Crystal & Case & Functional & Remark & Result \\
\hline
amorphous indium gallium oxide with an atomic In:Ga ratio of 3:1 & O atom (bonded to 3 In and 1 Ga; 2.64 Å from the defect) at an O vacancy (charge +2; the missing O was bonded to 1 In and 2 Ga; nearest metals Ga at 2.1 Å, In at 2.3 Å, Ga at 2.8 Å, In at 3.4 Å and Ga at 3.4 Å) & r2SCAN & not checked against measurements; a learned potential made the glass; includes a lasting rearrangement of the glass; without the cell's charged background, about 0.2 eV higher per unit of positive charge; with the core hole its sign may differ & initial-state O 1s binding energy relative to the average for oxygen in the defect-free film 0.54 eV; initial-state chemical shift of the O 1s XPS binding energy from the same atom's defect-free value 0.35 eV \\
pristine (001) facet of C54-type TiSi$_2$ & N atom (in C2H6NSn; bonded to 2 C and Sn) of reacted Sn(NMe2)4 (split into C2H6NSn (on Si and Ti), 2 × C2H6N (on Ti) and C2H6N (on Si)), 0.64 nm⁻² coverage & r2SCAN+rVV10 & the thin slab distorts; the surface is metastable, as it has a lower form; other products may be lower & shortest N–C bond 1.42 Å; maximum bond distance r$_{max}$(N–C) 1.45 Å; r(N-Sn) 2.14 Å; height relative to the topmost heavy atom of the surface before adsorption 3.2 Å \\
organosilicate glass (SiCOH) with 25% of the bridging O atoms replaced by CH$_2$ (Si$_{32}$C$_{16}$O$_{48}$H$_{32}$ supercell) & one HCl molecule, static structure, most stable location in one simulation box, center-to-nearest-atom distance in undisturbed glass: 2.99 Å, shortest contact: H···O 1.77 Å & r2SCAN+rVV10 & the glass is a bond-switching model & total Bader charge of the molecule -0.03 e; guest molecule bond length 1.314 Å; Δr$_{max}$ of the host atoms 0.06 Å; glass strain energy 0.03 eV \\
gaseous dichlorobis(cyclopentadienyl)titanium (TiCp2Cl2) & C atom (bonded to H, 2 C and Ti; one of 10 alike), free gas-phase molecule & r2SCAN on r2SCAN+rVV10 geometries & - & Bader effective charge of carbon in the ground state -0.16 e; C Bader charge (core-hole state, incl. hole charge) -1.27 e; range (max − min) of C 1s shifts over like atoms in the initial-state approximation 0.30 eV \\